DFT results

NbPd2Al in P4/mmm, neutral niobium-on-palladium antisite, 32-atom host supercell, chemical potentials taken from the elemental phases
functional: r²SCAN+SOC
remark: doubtful: it includes the strain energy of another functional's geometry
formation energy E_f: 1.55 eV

Ti4V2C3N3 in P4mm, neutral V vacancy (next to 5 C and 1 N), 48-atom cell, from the pure elements
functional: MACE-MPA-0 (machine-learned potential)
formation energy E_f: 5.07 eV